Simulation summary

| compound | space group | method | result |
|---|---|---|---|
| Sc<sub>6</sub>MoO<sub>12</sub> | R-3 | DFT (r2SCAN) | theoretical density 4.31 g cm⁻³; formation energy with respect to competing phases 9 meV per atom; energy of cohesion 6.86 eV/atom |
| KGdCuO<sub>3</sub> | C2/m | r2SCAN+U | net spin moment 0.0 μB/atom |
| BaZnIn | C2/m | Meep, on r2SCAN | wire-grid polarizer extinction ratio at 193 nm 3.4 dB; optical transmission through the wire-grid polarizer (WGP) at 193 nm 20 % |
| MnNi<sub>5</sub> (1 5 1) | Cmmm | DFT (r2SCAN) | WF 4.5 eV |